Q: What does r²SCAN give for hexagonal Ta$_{3}$Se$_{4}$ [P6$_{3}$/m, no. 176]?
A: The pressure coefficient of the highest-frequency mode is 2.0 cm-1/GPa, the Grüneisen parameter γ$_{i}$ of the highest-wavenumber mode is 0.60, the minimum mode Grüneisen parameter for frequencies at or above 50 cm-1 is 0.38 and the modulus of volume elasticity is 79 GPa.

Q: What does r2SCAN+U give for tetragonal K$_{4}$CoO$_{4}$ [P4$_{2}$/nmc, no. 137]?
A: The theoretical min. direct gap is 2.21 eV.

Q: What does r²SCAN give for hexagonal BaTiGe$_{3}$O$_{9}$ [P$\bar{6}$c2, no. 188]?
A: The max. thickness-shear k² is 0.2 %, the maximum e$_{31}$,f of a clamped film is 0.15 C m⁻² and the (e$_{31}$,f²/ε)_max is 0.21 GPa.

Experiment gives La2SiO5 (P21/c) a refractive index of 1.875 (at 589 nm, greatest principal value).
Q: What does HSE give for monoclinic La$_{2}$SiO$_{5}$ [C2/c, no. 15]?
A: The high-frequency relative permittivity is 3.18, the refractive index n is 1.78, the birefringence Δn is 0.044, the below-bandgap Fresnel reflectance is 0.079 and the α$_{e}$ is 13.1 Å³ per formula unit.

Q: What does r2SCAN+rVV10 give for tetragonal CuIn$_{3}$P$_{2}$Te$_{2}$ [P$\bar{4}$m2, no. 115] (calculated at 300 K)?
A: The a-axis phonon thermal conductivity κ$_{ph}$ is 12 W m⁻¹ K⁻¹, the lattice thermal conductivity along [010] is 12 W m⁻¹ K⁻¹ and the LTC along the c-axis is 7.8 W m⁻¹ K⁻¹.

Task: estimate the r2SCAN and r2SCAN+rVV10 result for tetragonal ordered Ga$_{0.5}$Al$_{0.5}$Sb [P$\bar{4}$m2, no. 115].
Answer: low-frequency dielectric constant 13.6

Task: estimate the HSE06 + SOC result for mobile holes (h⁺) in orthorhombic ordered Mg$_{0.5}$Cd$_{0.5}$Te [Pmn2$_{1}$, no. 31].
Answer: thermopower S with 1e+18 carriers/cm³ at 900 K 650 μV/K, thermopower S with 1e+19 carriers/cm³ at 900 K 453 μV/K, thermopower S with 1e+20 carriers/cm³ at 900 K 261 μV/K and thermopower S with 1e+21 carriers/cm³ at 900 K 96 μV/K

Task: estimate the r2SCAN+rVV10 result for C4H9O3ReS [P212121].
Answer: spontaneous polarization 0.0 μC cm⁻²

Task: estimate the r2SCAN + SOC result for monoclinic BiCuO$_{2}$ [P2$_{1}$/m, no. 11] (remark: The undoped crystal's own electrons and holes change the coefficient by 10 μV/K or more up to 10¹⁹ per cm³ at 900 K, and the second set's often at heavier doping and lower temperature too. Those values, of which some even have their sign reversed, hang on the gap, and on giving electrons and holes the same relaxation time. r2SCAN usually makes a gap too narrow. HSE06 gives these bands a gap of 1.75 eV).
Answer: 600 K intrinsic carrier concentration 1.4e+16 cm^-3 and 900 K intrinsic carrier concentration 6.1e+17 cm^-3

Q: What does r²SCAN give for the Mo(3d) photoemission peak of 2H-MoS$_{2}$ (reference: molybdenum, in space group 229)?
A: The binding energy relative to the valence band maximum is 228.71 eV, the shift in binding energy is 0.81 eV, the initial-state shift is 0.54 eV and the BE shift due to core-hole screening is 0.27 eV.

Task: estimate the r2SCAN + SOC result for cubic CdTe (remark: The undoped crystal's own electrons and holes change the coefficient by 10 μV/K or more up to 10¹⁸ per cm³ at 900 K, and the second set's often at heavier doping and lower temperature too. Those values hang on the gap, and on giving electrons and holes the same relaxation time. r2SCAN usually makes a gap too narrow. HSE06 gives these bands a gap of 1.28 eV).
Answer: 600 K intrinsic carrier concentration 1.1e+15 cm^-3 and 900 K intrinsic carrier concentration 4.6e+16 cm^-3

Task: estimate the HSE06 + SOC result for holes in Ba3MgNb2O9 [P-3m1].
Answer: thermopower S with 1e+18 carriers/cm³ at 300 K 738 μV/K, thermopower S with 1e+19 carriers/cm³ at 300 K 540 μV/K, thermopower S with 1e+20 carriers/cm³ at 300 K 344 μV/K and thermopower S with 1e+21 carriers/cm³ at 300 K 159 μV/K